Computed values

Within r²SCAN, LaSO in Cmce, orthorhombic (-1.2% biaxial strain in the (010) plane) is found to have a maximum distance from S to its first-shell neighbors of 2.088 angstrom and an ε_zz (z normal to the (010) plane) of 0.889 %.

Within HSE, Al8C2S7O in Cm, monoclinic (+0.75% biaxial strain in the (010) plane) is found to have a maximum distance from S to its first-shell neighbors of 2.402 angstrom and an ε_zz (z normal to the (010) plane) of -0.378 %.

Within r2SCAN+D3(BJ), C26H10F4S4 in P21/c (at 1 GPa) is found to have a maximum distance from S to its first-shell neighbors of 1.759 angstrom.

ordered CuBS1.5Se0.5 in Pc, monoclinic (+1.5% uniaxial strain along [100]) was studied in r²SCAN, where its maximum distance from S to its first-shell neighbors equals 1.979 angstrom and its mean ε_trans equals -0.374 %.

Within GGA-PBEsol, Sn5STe4 in Imm2 is found to have a maximum distance from S to its first-shell neighbors of 2.892 angstrom.

Within r2SCAN+D3(BJ), C18H12CuS12 in P-1, triclinic (-0.75% biaxial strain in the (010) plane) is found to have a maximum distance from S to its first-shell neighbors of 1.741 angstrom and an ε_zz (z normal to the (010) plane) of 0.566 %.

Pb6STe5 in C2/m, monoclinic (-1% biaxial strain in the (010) plane) was studied in r²SCAN, where its maximum distance from S to its first-shell neighbors equals 3.073 angstrom and its ε_zz (z normal to the (010) plane) equals 0.694 %.

Within r²SCAN, Sc4ZrS in C2/c (at 1 GPa) is found to have a maximum distance from S to its first-shell neighbors of 2.536 angstrom and a relative change in volume ΔV/V_0 of -1.406 %.

Within r²SCAN, CsGeTaS5 in P-1, triclinic is found to have a maximum distance from S to its first-shell neighbors of 2.601 angstrom.

dimorphite (As4S3) in Pnma, orthorhombic (+0.5% biaxial strain in the (001) plane) was studied in HSE06+D3, where its maximum distance from S to its first-shell neighbors equals 2.235 angstrom and its ε_zz (z normal to the (001) plane) equals -0.325 %.

BaCu2TiS4 in I222, orthorhombic (at 1.5 GPa) was studied in HSE, where its maximum distance from S to its first-shell neighbors equals 2.259 angstrom and its relative change in volume ΔV/V_0 equals -4.311 %.

Pt3S3TeSe2 in Cm, monoclinic (+0.8% biaxial strain in the (001) plane) was studied in GGA-PBEsol, where its maximum distance from S to its first-shell neighbors equals 2.449 angstrom and its ε_zz (z normal to the (001) plane) equals -0.076 %.

C2H4S2 in Pna21, orthorhombic (at 3 GPa) was studied in HSE06+D3, where its maximum distance from S to its first-shell neighbors equals 1.628 angstrom and its relative change in volume ΔV/V_0 equals -21.02 %.

VSCl in C2/m, monoclinic (-0.8% uniaxial strain along [010]) was studied in r2SCAN+D3(BJ), where its maximum distance from S to its first-shell neighbors equals 2.272 angstrom and its mean ε_trans equals 0.154 %.

Within r2SCAN+D3(BJ), Hf2NbS5Te in Cm (-0.5% uniaxial strain along [100]) is found to have a maximum distance from S to its first-shell neighbors of 2.544 angstrom and a mean ε_trans of 0.082 %.

Within r²SCAN, Pb3SnS4 in Cmmm, orthorhombic (at 6 GPa) is found to have a maximum distance from S to its first-shell neighbors of 2.922 angstrom and a relative change in volume ΔV/V_0 of -8.481 %.

C34H22S4 in C2/m, monoclinic (at 0.5 GPa) was studied in rVV10, where its maximum distance from S to its first-shell neighbors equals 1.765 angstrom and its relative change in volume ΔV/V_0 equals -3.906 %.

SO2 in Aea2, orthorhombic (at 3 GPa) was studied in HSE06+D3, where its maximum distance from S to its first-shell neighbors equals 1.423 angstrom and its relative change in volume ΔV/V_0 equals -19.59 %.

SnMoS2Se2 in Pm, monoclinic (at 2 GPa) was studied in r2SCAN+rVV10, where its maximum distance from S to its first-shell neighbors equals 2.398 angstrom and its relative change in volume ΔV/V_0 equals -5.332 %.

PdS6Br2 in P-1, triclinic was studied in r2SCAN+rVV10, where its maximum distance from S to its first-shell neighbors equals 2.296 angstrom.

C16H10HgN4S4 in C2, monoclinic (-1.6% biaxial strain in the (001) plane) was studied in HSE06+D3, where its maximum distance from S to its first-shell neighbors equals 1.721 angstrom.

Within r²SCAN, Sc3SiS2 in Immm, orthorhombic (-0.5% biaxial strain in the (001) plane) is found to have a maximum distance from S to its first-shell neighbors of 2.662 angstrom and an ε_zz (z normal to the (001) plane) of 0.301 %.

Within HSE, Bi2O2S in Pnnm, orthorhombic (at 6 GPa) is found to have a maximum distance from S to its first-shell neighbors of 3.762 angstrom and a relative change in volume ΔV/V_0 of -7.340 %.

Within HSE06+D3, C14H8S2 in P21/c, monoclinic (at 8 GPa) is found to have a maximum distance from S to its first-shell neighbors of 1.704 angstrom and a relative change in volume ΔV/V_0 of -25.12 %.